First-principles data

When Y6SnSb2 (P-62m) is calculated with r2SCAN+rVV10, the mean net atomic charge of Y from Bader analysis is 1.21 e, the mean net atomic charge of Sn from Bader analysis is -2.74 e and the mean net atomic charge of Sb from Bader analysis is -2.26 e.

When Mn(BH4)2 (I41/acd) is calculated with r2SCAN, the mean net atomic charge of Mn from Bader analysis is 1.40 e, the mean net atomic charge of B from Bader analysis is 1.77 e and the mean net atomic charge of H from Bader analysis is -0.62 e.